Computed values

At the PBEsol + Landauer transport level, Al substituting for Ti at the (011) twin boundary in C54 TiSi2 (3.53 solute atoms per nm², with a the shortest axis and c the longest) (remark: the same calculation in r2SCAN missed its lab check on pure metals' clean boundaries; may not be converged) shows a solute-induced increase in specific grain boundary resistance of 1.2 fΩ m², a specific resistance of 1.98 fΩ m², an electron reflection coefficient R (mean) of 54.8 % and a Landauer G/A of 0.2765 ×10¹⁵ S/m².
At the ωB97X-D3(BJ) level, gaseous Ta(NEt2)⁻ (quartet, anion of: (diethylamido)tantalum) shows a Ta partial atomic charge (Hirshfeld) of -0.61 e, a Hirshfeld charge of the diethylamido group of -0.38 e, a Ta Hirshfeld spin population of 2.89 and a Hirshfeld spin population on the NEt2 ligand of 0.10.
According to transition-state theory on r²SCAN+rVV10, one He atom in amorphous SiOCN with 11 at.% H (Si40O40N18C10H14 model) (at the diffusion bottleneck of one supercell, ring containing 9 Si, 1 C, 3 N and 5 O, centred 2.14 Å from the nearest atom of the undistorted network, closest approach He···H 2.19 Å) (remark: not checked against measurements; the glass is a bond-switching model; uncertain by an order of magnitude or more; a real film may be far more permeable) has a log₁₀ gas permeability in mol·m/(m²·s·Pa), that cell, dilute limit, 25 °C of -18.2, a log₁₀ gas permeability in mol·m/(m²·s·Pa), that cell, dilute limit, 200 °C of -16.2 and a log₁₀ gas permeability in mol·m/(m²·s·Pa), that cell, dilute limit, 400 °C of -15.2.
According to r²SCAN-D4//ωB97X-D3(BJ), the gas-phase reaction CH3CH2SH + SiF(OSiH3)3 → HF + Si(OSiH3)3(SCH2CH3) (second reactant: a molecular model of a fluoride; surface modeled: silica) (remark: not checked against measurements) has a Δ‡H at 298 K (singlet PES, referenced to separated reactants) of 140.6 kJ/mol.
According to ωB97X-D3(BJ), the product complex of the gas-phase abstraction ZrF4 + SiH3 → ZrF3 + SiH3F (doublet) has a ΔS with respect to the free reactants at 298 K and 1 bar of -117.4 J/(mol K), a total Hirshfeld charge of the reactant 1 fragment of -0.27 e and a Nα − Nβ on the first reactant fragment of 0.99.
According to r²SCAN + spin-orbit coupling + Boltzmann transport with a constant mean free path, Ca2Ir2Si (space group C2/c) (r2SCAN-relaxed structure, b < c < a) (remark: the same calculation in r2SCAN missed its lab check; so anisotropic that a polycrystal's value can lie far from the mean) has an apparent carrier conc. n_Hall at 295 K (from magnitude of avg. RH) of 2.29 ×10²² cm⁻³ and a Hall-effect mobility at 295 K per nm of carrier mean free path of 0.614 cm2/V·s.
At the scalar-relativistic PBE0 level, an isolated pair of neutral Cr and Ni atoms (lowest electronic state found, relative to the separate atoms) (remark: not checked against measurements) shows a two-body interaction energy at 0.6 Å separation of 570.5 eV, a two-body interaction energy at 0.7 Å separation of 312.3 eV, a two-body interaction energy at 0.8 Å separation of 181.1 eV, a two-body interaction energy at 0.9 Å separation of 108.0 eV, a two-body interaction energy at 1 Å separation of 64.19 eV and a two-body interaction energy at 1.1 Å separation of 38.21 eV.
According to harmonic transition-state theory on r²SCAN+rVV10//rev-vdW-DF2, the surface reaction Al(CH3)2Cl_ads → Al(CH3)2_ads + Cl_ads on single-crystal Ni(111) (remark: the same calculation in rev-vdW-DF2 missed its lab check on barriers; a bond is so stretched that an adsorbate may be little more than its pieces; a pose with a barely broken bond is lower; the path may not begin at the reactant's pose; it probably has a faster way to split) has a log10 of the rate constant of the forward reaction in s⁻¹ at 200 °C of 12.2, a log10 of the rate constant of the forward reaction in s⁻¹ at 300 °C of 12.2 and a log10 of the rate constant of the forward reaction in s⁻¹ at 400 °C of 12.2.
According to r²SCAN+rVV10, polar orthorhombic (Pca21) HfO2 with Ba on 3.12% of the cation sites and compensating vacancies on 1.56% of the O sites ((001) film at -3% biaxial strain, one quasi-random Hf31BaO63 cell, single domain, axis 1 the long one and 3 along the polarization as counted from fluorite) (remark: not checked against measurements; functionals disagree widely) has a 33 component of the piezoelectric stress tensor e of -0.60 C/m2.
At the PBEsol on HSE06 geometries level, nickel replacing gallium in wurtzite gallium nitride (space group P63mc) (charge 0, spin 3/2, about C3v symmetry, nucleus: Ni with 4 N at 1.94 to 1.95 Å, part of the defect and with the most spin) (remark: transition-metal guests' couplings missed their lab check; much of the isotropic part may be the PAW potential's error; the orbital term is left out, and may be large) shows an isotropic ⁶¹Ni hyperfine interaction of 37.7 MHz.
According to transition-state theory on rev-vdW-DF2//r²SCAN+rVV10, the reaction [CH3S]* + HfCp(NMe2)3 → NMe2* + [CH3S]Hf(C5H5)(NMe2)2 (HfCp(NMe2)3 = (cyclopentadienyl)tris(dimethylamido)hafnium) at a full inhibitor layer of methanethiol (bound by MeSH → CH3S* + ½ H2; 6.1 per nm²), less one molecule per cell, on bare (111) face of copper (1.48 nm² supercell, gas pressure 10 Pa) (remark: not checked against measurements; with estimated vibrations) has a log10 of the net rate per site in s⁻¹ at 150 °C, ignoring competing reactions of -13.4, a log10 of the net rate per site in s⁻¹ at 250 °C, ignoring competing reactions of -11.4 and a log10 of the net rate per site in s⁻¹ at 350 °C, ignoring competing reactions of -9.9.
At the r²SCAN level, w-GaN:Gd with Gd at 16.7% of cation sites ((0001) film, equibiaxial strain +3%, one SQS realization (Ga40Gd8N48), single polarization domain) (remark: not checked against measurements) shows an elastic constant C11 of 245 GPa, an elastic constant C12 of 96 GPa, an elastic constant C13 of 94 GPa, an elastic constant C33 of 252 GPa and an elastic constant C44 of 83 GPa.
At the PBEsol level, Gd,Ta-codoped polar orthorhombic Hf0.5Zr0.5O2 (Pca2₁) with 3.12% Gd and 3.12% Ta on the cation sites (zero stress, one Hf15Zr15GdTaO64 SQS supercell, coherent switching, oxygen moving across the cation planes, Pbcm pathway) (remark: not checked against measurements) shows a polarization reversal barrier of 148.6 meV per formula unit, a total energy change on polarization reversal with the dopant configuration frozen of 0.7 meV per formula unit and a spontaneous polarization Ps (half the switched charge along c) of 67.0 μC/cm².
At the transition-state theory on HSE06-D3(BJ)//r²SCAN+rVV10 level, the reaction O-H* + RuO4 → O-RuO3(OH)* on hydroxylated monoclinic ZrO2(-111), with 4.5 bridging OH per nm² (1.33 nm² cell, gas at 10 Pa) (remark: r2SCAN+rVV10 missed its lab check on sticking probabilities; other bonds change too) shows a base-10 logarithm of the reverse rate coefficient in s⁻¹ at 250 °C of 5.1.
At the r²SCAN+rVV10 level, the reaction Si(OH)(OtBu)3 → C12H27O4Si* + H* (by O-H scission, opening one of the surface's Si-O bonds; Si(OH)(OtBu)3 = tris(tert-butoxy)(hydroxy)silane) on methylated amorphous SiO2 as a model for SiOCH, with 2.8 Si–CH3 nm⁻² and 1.4 OH nm⁻² (lateral cell area: 1.45 nm²) (remark: this method missed its lab check on barriers; a lower path may exist; one patch of a glass that a learned potential made; the slab may have a lower form) shows an Ea from the adsorbed state of 1.50 eV and an energy of the transition state with respect to the separated reactants of 0.41 eV.
At the optB88-vdW//rev-vdW-DF2 level, the reaction SiH3OCH(CH2N(CH3)2)(CH3)* → SiH2OCH(CH2N(CH3)2)(CH3)* + H* on Ni/Si-terminated NiSi(010) (axes b < a < c) (remark: not checked against measurements) shows an energy of reaction with all species adsorbed separately of -0.77 eV.
According to harmonic transition-state theory on optB88-vdW//rev-vdW-DF2, the reaction Al(CH3CH(CH2)CH3)2* + TiBr4* → Al(CH3CH(CH2)CH3)2Br* + TiBr3* on Al-terminated γ-TiAl(110) (remark: the same calculation in rev-vdW-DF2 missed its lab check on barriers; the program warned about an electronic state; close to its periodic image, so may depend on the cell's size; a lower minimum lies just before the saddle) has a lg(kf/s⁻¹) at 200 °C, site-normalised, unit coverages of 10.3, a lg(kf/s⁻¹) at 300 °C, site-normalised, unit coverages of 10.8 and a lg(kf/s⁻¹) at 400 °C, site-normalised, unit coverages of 11.0.
According to r²SCAN+rVV10, the reaction MoO2Br2 → MoO2Br* + Br* at a full inhibitor layer of bis(dimethylamino)dimethylsilane (bound by SiMe2(NMe2)2 → SiC4H12N* + C2H6N*; 1.1 per nm²) on bare TiN(100) (1.78 nm² cell) (remark: not checked against measurements; from a constrained structure, not a true saddle) has an energy of the transition state with respect to the separated reactants of -3.76 eV, an Ea from the adsorbed state of 0.34 eV and a change in transition-state energy due to the inhibitor (inhibited − uninhibited, most favorable site on each) of 0.44 eV.
According to transition-state theory on rev-vdW-DF2//r²SCAN+rVV10 (no better than guessing on published processes), the initial uptake of bis(ethylcyclopentadienyl)ruthenium after the inhibitor (dimethylamino)trimethylsilane (100 Pa; a full layer wherever it stays) on uncovered Cu(111) compared with a SiOCH surrogate, methylated amorphous SiO2 carrying 2.8 Si-bound CH3 and 1.4 OH per nm² (partial pressure of the precursor: 10 Pa) (remark: this method missed its lab check on sticking probabilities; first steps on ideal surfaces, not a film's selectivity; one patch of a glass that a learned potential made; the limits are for a further step that takes 1 s or no time; the slab may have a lower form; this approach missed its lab check on selectivity; uptake on Cu(111) may be too high) has a lower estimate of log10 of the relative uptake rate, Cu(111) vs. SiOCH, at T = 150 °C of 22.0, a lower estimate of log10 of the relative uptake rate, Cu(111) vs. SiOCH, at T = 250 °C of 16.9, a lower estimate of log10 of the relative uptake rate, Cu(111) vs. SiOCH, at T = 350 °C of 13.7, an upper end of the range of log10(rate on Cu(111) / rate on SiOCH) for uptake at 150 °C of 24.1, an upper end of the range of log10(rate on Cu(111) / rate on SiOCH) for uptake at 250 °C of 18.6 and an upper end of the range of log10(rate on Cu(111) / rate on SiOCH) for uptake at 350 °C of 15.2.
At the PBEsol level, AlAs (aluminum arsenide) (space group F-43m) (under [111] uniaxial tensile stress) (remark: not checked against measurements) shows a critical engineering strain εc at peak tensile stress of 17.5 %.
According to LC-ωPBE-D3(BJ)/SMD//B3LYP-D4, the aqueous cleavage of the Si-O bond of Si(CH3)3-OSi(OH)3 (a cluster model of a silylated oxide or low-k film) by HF with H3O⁺ (with 3 extra waters treated explicitly, 1 mol L⁻¹ preassembled etchant, direct pathway involving no adduct) (remark: this method missed its lab check) has an activation free energy at 25 °C (largest rise from the reactants or any earlier minimum) of 97.5 kJ/mol and a log10 of the Eyring rate constant per bond (s⁻¹) at 25 °C and 1 M preassociated etchant of -4.3.
At the binary-encounter-Bethe (BEB) theory on Hartree-Fock orbitals with an ωB97M-V threshold level, gaseous GaMe2(NMe3) (name: dimethyl(trimethylamine)gallium) (remark: not checked against measurements) shows a maximum total EI cross section of 19.9 Å² and an electron ionization (EI) cross-section peak energy of 74 eV.
According to HSE06, a pair made of boron replacing silicon and hydrogen at an interstitial site in sinoite (disilicon dinitride oxide) (charge -1, spin 1/2, about C1 symmetry, nucleus: O with 1 B at 1.48 Å and 1 Si at 1.60 Å, 2.29 Å from the atom with the most spin) (remark: this charge is never the stable one) has a p contribution to the site's PAW-sphere spin magnetisation of 0.031 electrons.
According to LAK on r²SCAN geometries, an O atom (bonded to 3 In and 1 Zn; 3.74 Å from the defect) at interstitial H (charge +1; as a hydroxyl; nearest metals In at 2.5 Å, Zn at 2.6 Å, In at 2.8 Å, In at 2.8 Å and Zn at 2.8 Å) in amorphous In-Ga-Zn oxide (In:Ga:Zn = 3:1:1) (remark: such values missed their lab check; a learned potential made the glass; includes a lasting rearrangement of the glass) has a ¹⁷O quadrupolar coupling constant C_Q of -2.00 MHz.